First-principles data

| crystal | system | functional | remark | result |
|---|---|---|---|---|
| clean (101̄0)-oriented GaN surface | surface Ga atom (bonded to 3 N, and to Br of the adsorbate; 0.1 Å above the adsorbate-free surface's top heavy atom) beside reacted HBr (split into Br (on Ga) and H (on N)), 1.01 nm⁻² coverage | r2SCAN ΔSCF on r2SCAN+rVV10 geometries | its lab check passed, but had no case like this; its calibration, in a metal, may not carry over; other products may be lower | E_B(Ga 2p3/2) (adsorbate-free surface E_vac = 0, calibrated to one experimental line) 1122.15 eV |
| bare amorphous InGaZnO₄ substrate | surface Ga atom (bonded to 3 O, and to N of the adsorbate; 1.8 Å below the adsorbate-free surface's top heavy atom) beside reacted Ta(NMe2)5 (split into C8H24N4Ta (on Ga and O) and C2H6N (on Ga)), 0.86 nm⁻² coverage | r2SCAN ΔSCF on r2SCAN+rVV10 geometries | its lab check passed, but had no case like this; one small patch, and a learned potential made the glass; its calibration, in a metal, may not carry over; other products may be lower | E_B(Ga 2p3/2) (adsorbate-free surface E_vac = 0, calibrated to one experimental line) 1122.72 eV |
| clean (010) surface of β-Ga₂O₃ | surface Ga atom (bonded to 4 O; 1.5 Å below the surface's top heavy atom; one of 4 alike) | HSE06 ΔSCF on r2SCAN+rVV10 geometries | its lab check passed, but had no case like this; the surface is metastable, as it has a lower form; its calibration, in a metal, may not carry over | vacuum-referenced Ga 2p3/2 core-level binding energy calibrated against one experimental peak 1122.99 eV |
| GaAs(110), with one OH on each top Ga and one H on each top As | - | r2SCAN ΔSCF on r2SCAN+rVV10 geometries | its lab check passed, but had no case like this; the surface is metastable, as it has a lower form; its calibration, in a metal, may not carry over | interior Ga 2p3/2 BE (depth ≈ 5 Å, vs. E_vac, one-point calibration to experiment) 1121.82 eV; interior As 3d5/2 BE (depth ≈ 5 Å, vs. E_vac, one-point calibration to experiment) 45.80 eV |